antipolar Pbca-HfO2 with 6.25% of the host cations replaced by scandium and 1.56% of the oxygen sites left vacant to compensate, coherent with the (111) plane of the polar phase at -2% biaxial strain, in its own most stable orientation, one SQS supercell (Hf30Sc2O63) by HSE06 on r2SCAN+rVV10 geometries (remark: not checked against measurements) -> relative energy (polar Pca2_1 film = 0) -20.7 meV per formula unit
m-HfO2, W-Ca pair (W(Hf)–Ca(Hf)), global-minimum configuration found for each charge state by r2SCAN (remark: the supercell may bias an open shell's anisotropy; not checked against measurements) -> lowest principal value of the force dipole tensor at defect charge q = -2, Fermi level at the top of the valence band (positive when it dilates the crystal) 4.1 eV, intermediate principal double-force moment of the defect (elastic dipole, positive = expansive), charge -2, Fermi level at the top of the valence band 5.7 eV, highest principal component of the elastic dipole tensor, P_max (charge state -2, Fermi level at the valence band maximum, positive for expansion of the host) 15.1 eV